First-principles data

crystal	symmetry	functional	result	measured
RhCdH	P4/mmm	r²SCAN	density 9.74 g/cm³; cohesive energy 3.04 eV/atom; states at Fermi level 0.31 per eV per atom	-
Lu1 Pd2 Si2	I4/mmm	r²SCAN	density 8.93 g/cm³; energy above competing phases -53 meV/atom; cohesive energy 5.28 eV/atom; states at Fermi level 0.42 per eV per atom	-
Co1 Na2 Te2	Ibam	r²SCAN+rVV10	density 4.39 g/cm³; energy above competing phases 63 meV/atom; cohesive energy 3.11 eV/atom	-
O6 S1 Sc2	I-42m	r²SCAN	density 3.73 g/cm³; energy above competing phases 94 meV/atom; cohesive energy 5.87 eV/atom	-
chalcopyrite BeGeN₂	-	GGA-PBE	density 4.84 g/cm³; energy above competing phases 3 meV/atom; cohesive energy 5.10 eV/atom	-
MnSbF8	C2/c	r²SCAN+U+rVV10	density 3.93 g/cm³; energy above competing phases 25 meV/atom	-
SrBr₂ (strontium bromide)	P2₁/c	r²SCAN	density 3.98 g/cm³; energy above competing phases -828 meV/atom; cohesive energy 3.90 eV/atom	SrBr2 (P4/n): cohesive energy = 3.83 eV per atom (heats of formation); SrBr2 (tetragonal, P4/n): density = 4.216 g/cm³ (298 K)
SbCH3Cl2	P21/m	r²SCAN+rVV10	density 2.87 g/cm³; cohesive energy 3.37 eV/atom	-